Computed values

Q: What does r2SCAN+rVV10 with independent particles and HSE06's gap give for InAgRb₂Cl₆ double perovskite (gap: HSE06, wavelength: 589, thickness: 500)?
A: The ε$_{∞}$ (IPA) is 3.29.